Calculations on a neutral W vacancy defect (v$_{W}$) (next to 2 Ti and 6 W) in monoclinic Ti$_{3}$W$_{5}$ in C2/m (supercell of 24 atoms, under tungsten-rich conditions) with r²SCAN+SOC yield a defect formation energy of 3.60 eV.
Calculations on a neutral In interstitial in La3Pt2NiIn3 in P31m (27-atom cell, from the pure elements) with SevenNet-l3i5 (machine-learned potential) yield a defect formation energy of 2.21 eV.
Calculations on a neutral S vacancy defect (v$_{S}$) (site 2 of 4) in rhombohedral TaMoS$_{4}$ in R3m (24-atom cell, μ$_{i}$ = μ$_{i}$(pure element)) with vdW-DF-C09 (remark: doubtful: it includes the strain energy of another functional's geometry) yield a defect formation energy of 3.45 eV.
Calculations on a neutral S vacancy defect (v$_{S}$) (next to 3 Al and 1 Zn) in tetragonal ZnAl$_{5}$S$_{8}$ in I$\bar{4}$m2 (28-atom cell, μ$_{i}$ = μ$_{i}$(pure element)) with PBEsol yield a defect formation energy of 3.44 eV.
With r²SCAN, we obtain for neutral antisite P on the Cu sublattice (P$_{Cu}$) in orthorhombic K$_{2}$CuP in Cmcm (32-atom cell, μ$_{i}$ = μ$_{i}$(pure element)) a defect formation energy of 0.54 eV.
With PET-OMat-S (machine-learned potential), we obtain for a neutral Ca vacancy defect (v$_{Ca}$) in tetragonal Ca$_{2}$ZrPd$_{9}$ in P4/mmm (24-atom cell, μ$_{i}$ = μ$_{i}$(pure element)) a defect formation energy of 3.66 eV.
With SevenNet-l3i5 (machine-learned potential), we obtain for a neutral Ge vacancy in a sheet of GeS (32-atom cell, Ge-rich) a defect formation energy of 0.70 eV.
With optB88-vdW, we obtain for a neutral W vacancy (6-fold site) in Ta2W2S7Te in P1 (24-atom cell, from the pure elements) (remark: doubtful: it includes the strain energy of another functional's geometry) a defect formation energy of 4.71 eV.
Calculations on a neutral B-on-Ni antisite (12-fold site) in Ni6BSi2 in P31m (27-atom cell, from the pure elements) with HSE06 (remark: doubtful: it includes the strain energy of another functional's geometry) yield a defect formation energy of 1.36 eV.
Calculations on a neutral Li interstitial (Li$_{i}$) in orthorhombic CdZn$_{2}$SeTe$_{2}$ in C222 (24-atom cell, μ$_{i}$ = μ$_{i}$(pure element)) with HSE06 (remark: doubtful: it includes the strain energy of another functional's geometry) yield a defect formation energy of -0.07 eV.
Calculations on a neutral O vacancy in SrTeO4 in I41/a (24-atom cell, from the pure elements) with MACE-MPA-0 (machine-learned potential) yield a defect formation energy of 1.17 eV.
With PBEsol, we obtain for a neutral Zn-on-Cd antisite in MgCdZnO3 in C2/m (36-atom cell, from the pure elements) a defect formation energy of -0.65 eV.
With optB88-vdW, we obtain for a neutral In vacancy defect (v$_{In}$) (site 5 of 6) in triclinic In$_{6}$Ga$_{2}$P$_{3}$As$_{5}$ in P1 (32-atom cell, μ$_{i}$ = μ$_{i}$(pure element)) (remark: doubtful: it includes the strain energy of another functional's geometry) a defect formation energy of 2.99 eV.
With HSE06, we obtain for a neutral Fe vacancy defect (v$_{Fe}$) in cubic MnZnFe$_{4}$O$_{8}$ in F$\bar{4}$3m (28-atom cell, μ$_{i}$ = μ$_{i}$(pure element)) (remark: doubtful: it includes the strain energy of another functional's geometry) a defect formation energy of 4.81 eV.
Calculations on a neutral O vacancy defect (v$_{O}$) (next to 1 Hf and 1 Zr) in trigonal Ba$_{3}$Hf$_{2}$ZrO$_{9}$ in P$\bar{3}$m1 (45-atom cell, μ$_{i}$ = μ$_{i}$(pure element)) with r²SCAN+D3(BJ)-ATM yield a defect formation energy of 7.15 eV.
Calculations on a neutral Mo vacancy defect (v$_{Mo}$) (site 1 of 2) in a sheet of MoReS$_{4}$ (36-atom cell, μ$_{i}$ = μ$_{i}$(pure element)) with PBEsol (remark: doubtful: a missing or small moment may come from starting with too little spin, or none) yield a defect formation energy of 4.67 eV.